Calculations on ordered Mg0.5Hg0.25Zn0.25Se (I-42m) with r2SCAN+rVV10 yield an energy above hull of 29 meV/atom, a cohesive energy of 3.09 eV/atom, a density of 5.09 g/cm³ and a formation energy with spin-orbit coupling of -0.980 eV/atom.
With r²SCAN, we obtain for La7GdO12(1 0 1) surface (I2_12_12_1) (top layer La, then LaGdO6, from the bulk band edges) an ionization energy of 4.5 eV.
With r2SCAN with HSE06 band edges, we obtain for a Tm dopant on a Ca site (Tm_Ca) in cubic antiperovskite Ca3GeO (Pm-3m) (remark: 4f levels left out) a transition level above valence band (+1/0) of 0.48 eV and a transition level below conduction band (+1/0) of 0.00 eV.
With r2SCAN+U, we obtain for nickel sulfate(1 1 2) surface (Cmcm) (top layer O, then O) a filled surface states above valence top of 0.43 eV, an empty surface states below conduction bottom of 0.78 eV and a tensile surface stress averaged over directions of 0.9 N/m.